When the decomposition of surface-bound HCOOH to surface-bound HCOO and H on Ir(111) with 7.8 coadsorbed CO per nm² (periodic surface cell of 1.03 square nanometres) is calculated with harmonic transition-state theory on r2SCAN+rVV10//rev-vdW-DF2 (remark: the same calculation in rev-vdW-DF2 missed its lab check on clean surfaces' barriers; the layer rearranges into a higher form than its reference, and a lower one may exist), the log₁₀ of the forward rate constant kf (s⁻¹) at 200 °C is 9.2, the log₁₀ of the forward rate constant kf (s⁻¹) at 300 °C is 9.9, the log₁₀ of the forward rate constant kf (s⁻¹) at 400 °C is 10.3 and the log10 of the reverse rate coefficient in s⁻¹ per surface site at 300 °C, for unit coverages of the reacting species is 4.1.
We ran harmonic transition-state theory on rev-vdW-DF2 on the reaction CH3OH* → CH3O* + H* on Mo(110) precovered with 8.9 Cl per nm² (1.12 nm² cell) (remark: this method missed its lab check on clean surfaces' barriers) and found that its log₁₀ of the forward rate constant kf (s⁻¹) at 200 °C is 3.8, its log₁₀ of the forward rate constant kf (s⁻¹) at 300 °C is 4.9, its log₁₀ of the forward rate constant kf (s⁻¹) at 400 °C is 5.6 and its decadic logarithm of the reactive sticking coefficient at 300 °C in the absence of blocking by the layer is -8.1.
We ran harmonic transition-state theory on rev-vdW-DF2 on the reaction Al(iPr-amd)Cl2* → Al(iPr-amd)Cl* + Cl* on Al/Cu-terminated θ-CuAl2(101) (iPr-amd: N,N'-diisopropylacetamidinate) (remark: this method missed its lab check on barriers) and found that its log₁₀ of the forward rate constant kf (s⁻¹) at 200 °C is 11.9, its log₁₀ of the forward rate constant kf (s⁻¹) at 300 °C is 12.1, its log₁₀ of the forward rate constant kf (s⁻¹) at 400 °C is 12.2, its log10 of the reverse rate coefficient in s⁻¹ per surface site at 300 °C, for unit coverages of the reacting species is 8.9 and its log10 of the reactive uptake coefficient per gas-surface collision at T = 300 °C is 0.0.
When the reaction Hf(NH2)CpCl2* → Hf(HCl)Cp(NH)Cl* on Hf/N-terminated HfN(100) is calculated with harmonic transition-state theory on r2SCAN+rVV10//rev-vdW-DF2 (remark: the same calculation in rev-vdW-DF2 missed its lab check on barriers; probably too high; no saddle, and the path may rise further), the log₁₀ of the forward rate constant kf (s⁻¹) at 200 °C is -14.2, the log₁₀ of the forward rate constant kf (s⁻¹) at 300 °C is -9.1, the log₁₀ of the forward rate constant kf (s⁻¹) at 400 °C is -5.5 and the lg(k_rev/s⁻¹) at 300 °C is 10.4.
We ran harmonic transition-state theory on rev-vdW-DF2 on the dissociation of adsorbed CH3CH(CH3)OH into CH3C(CH3)OH* and H* on Ru(0001) bearing 1.3 2,4-dimethylpentadienyl per nm² (1.59 nm² cell, dmpd: 2,4-dimethylpentadienyl) (remark: this method missed its lab check on clean surfaces' barriers; may be too fast, as any rise to the separated fragments isn't counted) and found that its log₁₀ of the forward rate constant kf (s⁻¹) at 200 °C is 5.0, its log₁₀ of the forward rate constant kf (s⁻¹) at 300 °C is 6.3 and its log₁₀ of the forward rate constant kf (s⁻¹) at 400 °C is 7.2.
When the reaction SiH2Cl2* → SiH2Cl* + Cl* on Ni-terminated δ-Ni2Si(100) (b < a < c) with 22.9 Ni per nm² preadsorbed (periodic surface cell of 1.05 square nanometres) is calculated with harmonic transition-state theory on rev-vdW-DF2 (remark: this method missed its lab check on clean surfaces' barriers; an adsorbed state may be short-lived; it may split as it lands; the path may rise further; only an estimate, as no saddle converged; further bonds break past the saddle), the log₁₀ of the forward rate constant kf (s⁻¹) at 200 °C is 12.0, the log₁₀ of the forward rate constant kf (s⁻¹) at 300 °C is 12.1 and the log₁₀ of the forward rate constant kf (s⁻¹) at 400 °C is 12.1.
When the reaction Al(CH3CH(CH2)CH3)I* → Al(CH3CH(CH2)CH3)* + I* on Al/Cu-terminated η2-CuAl(001) (axes b < c < a) is calculated with harmonic transition-state theory on optB88-vdW//rev-vdW-DF2 (remark: the same calculation in rev-vdW-DF2 missed its lab check on barriers), the log₁₀ of the forward rate constant kf (s⁻¹) at 200 °C is 10.1, the log₁₀ of the forward rate constant kf (s⁻¹) at 300 °C is 10.5, the log₁₀ of the forward rate constant kf (s⁻¹) at 400 °C is 10.8 and the log10 of the reverse rate coefficient in s⁻¹ per surface site at 300 °C, for unit coverages of the reacting species is 9.7.
We ran harmonic transition-state theory on optB88-vdW//rev-vdW-DF2 on the reaction CF2C(O)O* → CF2* + CO2* on Rh(100) (remark: the same calculation in rev-vdW-DF2 missed its lab check on barriers) and found that its log₁₀ of the forward rate constant kf (s⁻¹) at 200 °C is 4.2, its log₁₀ of the forward rate constant kf (s⁻¹) at 300 °C is 5.9, its log₁₀ of the forward rate constant kf (s⁻¹) at 400 °C is 7.0 and its log10 of the reverse rate coefficient in s⁻¹ per surface site at 300 °C, for unit coverages of the reacting species is 2.1.